- InTaTiC (P63mc, No. 186): r²SCAN resistivity from phonons at 300 K (in the basal plane) 23.13 μΩ cm, resistivity from phonons at 300 K (along c) 24.94 μΩ cm, electron-phonon coupling constant λ 0.271, electrons' mean free path at 300 K 11.89 nm
- Na (Im-3m), -1.5% biaxial strain in the (111) plane: r²SCAN resistivity from phonons at 300 K (in the basal plane) 2.909 μΩ cm, resistivity from phonons at 300 K (along c) 3.074 μΩ cm, electron-phonon coupling constant λ 0.170, electrons' mean free path at 300 K 47.78 nm [experiment: unstrained Na (Im-3m): resistivity 4.3 μΩ cm (273 K), electron–phonon coupling constant 0.16 (empirical, from tunnelling, Tc and specific heat); unstrained Na (bcc, Im-3m): resistivity 4.76 μΩ cm]
- AlCu2Ni (P4/mmm, No. 123): r²SCAN resistivity from phonons at 300 K (in the basal plane) 6.208 μΩ cm, resistivity from phonons at 300 K (along c) 9.186 μΩ cm, electron-phonon coupling constant λ 0.231, electrons' mean free path at 300 K 12.87 nm
- Sn4AuCo (P4/mmm, No. 123): r²SCAN resistivity from phonons at 300 K (in the basal plane) 18.86 μΩ cm, resistivity from phonons at 300 K (along c) 17.68 μΩ cm, electron-phonon coupling constant λ 0.343, electrons' mean free path at 300 K 9.178 nm
- Zn4Pt2Ba (I4/mmm, No. 139): r²SCAN resistivity from phonons at 300 K (in the basal plane) 25.80 μΩ cm, resistivity from phonons at 300 K (along c) 41.54 μΩ cm, electron-phonon coupling constant λ 0.635, electrons' mean free path at 300 K 4.991 nm
- IrLaP (I41md, No. 109): GGA-PBEsol resistivity from phonons at 300 K (in the basal plane) 125.6 μΩ cm, resistivity from phonons at 300 K (along c) 117.4 μΩ cm, electron-phonon coupling constant λ 0.910, electrons' mean free path at 300 K 1.804 nm [experiment: electron–phonon coupling constant 0.67]
- AuPt2 (P-3m1, No. 164): r²SCAN resistivity from phonons at 300 K (in the basal plane) 10.24 μΩ cm, resistivity from phonons at 300 K (along c) 11.06 μΩ cm, electron-phonon coupling constant λ 0.471, electrons' mean free path at 300 K 7.596 nm
- LaPtNiGa (R3m): r²SCAN resistivity from phonons at 300 K (in the basal plane) 20.41 μΩ cm, resistivity from phonons at 300 K (along c) 48.05 μΩ cm, electron-phonon coupling constant λ 0.619, electrons' mean free path at 300 K 4.866 nm
- GaInYSc (P4mm, No. 99), keeping the LaYInGa lattice: r²SCAN resistivity from phonons at 300 K (in the basal plane) 55.17 μΩ cm, resistivity from phonons at 300 K (along c) 62.65 μΩ cm, electron-phonon coupling constant λ 0.689, electrons' mean free path at 300 K 3.174 nm
- ordered Hf0.5Ti1.5CN (I4/mmm, No. 139): r²SCAN resistivity from phonons at 300 K (in the basal plane) 23.85 μΩ cm, resistivity from phonons at 300 K (along c) 15.55 μΩ cm, electron-phonon coupling constant λ 0.587, electrons' mean free path at 300 K 5.424 nm
- InNi2Mg (P63/mmc, No. 194): r²SCAN resistivity from phonons at 300 K (in the basal plane) 12.33 μΩ cm, resistivity from phonons at 300 K (along c) 10.68 μΩ cm, electron-phonon coupling constant λ 0.347, electrons' mean free path at 300 K 8.994 nm
- Mg4IrCu3 (P4/mmm): r²SCAN resistivity from phonons at 300 K (in the basal plane) 8.132 μΩ cm, resistivity from phonons at 300 K (along c) 11.10 μΩ cm, electron-phonon coupling constant λ 0.312, electrons' mean free path at 300 K 12.79 nm
- SnAg3 (I4/mmm, No. 139): r²SCAN resistivity from phonons at 300 K (in the basal plane) 9.545 μΩ cm, resistivity from phonons at 300 K (along c) 11.54 μΩ cm, electron-phonon coupling constant λ 0.437, electrons' mean free path at 300 K 11.84 nm [experiment: SnAg3 (Cu3Ti type (oP8), Pmmn): resistivity 12.5 μΩ cm]
- YLaCa2 (P4mm, No. 99): r²SCAN (remark: doubtful) resistivity from phonons at 300 K (in the basal plane) 190.5 μΩ cm, resistivity from phonons at 300 K (along c) 156.4 μΩ cm, electron-phonon coupling constant λ 1.174, electrons' mean free path at 300 K 2.135 nm
- HfYP2 (R-3m, No. 166): r²SCAN resistivity from phonons at 300 K (in the basal plane) 18.56 μΩ cm, resistivity from phonons at 300 K (along c) 18.86 μΩ cm, electron-phonon coupling constant λ 0.381, electrons' mean free path at 300 K 7.895 nm
- ScO (P63/mmc): GGA-PBEsol resistivity from phonons at 300 K (in the basal plane) 42.12 μΩ cm, resistivity from phonons at 300 K (along c) 9.999 μΩ cm, electron-phonon coupling constant λ 0.346, electrons' mean free path at 300 K 6.888 nm
- RuZr2 (I4/mmm, No. 139): r²SCAN resistivity from phonons at 300 K (in the basal plane) 20.62 μΩ cm, resistivity from phonons at 300 K (along c) 55.81 μΩ cm, electron-phonon coupling constant λ 0.534, electrons' mean free path at 300 K 4.596 nm
- Al3Cu2NiZr3 (P-62m, No. 189): r²SCAN resistivity from phonons at 300 K (in the basal plane) 122.5 μΩ cm, resistivity from phonons at 300 K (along c) 28.70 μΩ cm, electron-phonon coupling constant λ 0.277, electrons' mean free path at 300 K 4.851 nm
- TaWCo6 (P4/mmm): r²SCAN resistivity from phonons at 300 K (in the basal plane) 13.49 μΩ cm, resistivity from phonons at 300 K (along c) 14.75 μΩ cm, electron-phonon coupling constant λ 0.195, electrons' mean free path at 300 K 10.85 nm
- ZnCo2ScGe2 (P-3m1, No. 164): r²SCAN resistivity from phonons at 300 K (in the basal plane) 16.99 μΩ cm, resistivity from phonons at 300 K (along c) 35.30 μΩ cm, electron-phonon coupling constant λ 0.290, electrons' mean free path at 300 K 6.519 nm
- W2GeSi3 (P4mm): r²SCAN resistivity from phonons at 300 K (in the basal plane) 15.10 μΩ cm, resistivity from phonons at 300 K (along c) 10.21 μΩ cm, electron-phonon coupling constant λ 0.093, electrons' mean free path at 300 K 40.97 nm
- C14 zirconium dialuminide: r²SCAN (remark: doubtful) resistivity from phonons at 300 K (in the basal plane) 36.81 μΩ cm, resistivity from phonons at 300 K (along c) 27.75 μΩ cm, electron-phonon coupling constant λ 0.124, electrons' mean free path at 300 K 13.17 nm
- CuSrBaGe (R3m, No. 160): r²SCAN resistivity from phonons at 300 K (in the basal plane) 43.03 μΩ cm, resistivity from phonons at 300 K (along c) 213.1 μΩ cm, electron-phonon coupling constant λ 0.335, electrons' mean free path at 300 K 5.981 nm
- HfTi2Sb (P4/mmm, No. 123), keeping the Ti2NbSb lattice: GGA-PBEsol resistivity from phonons at 300 K (in the basal plane) 48.15 μΩ cm, resistivity from phonons at 300 K (along c) 43.40 μΩ cm, electron-phonon coupling constant λ 0.505, electrons' mean free path at 300 K 2.886 nm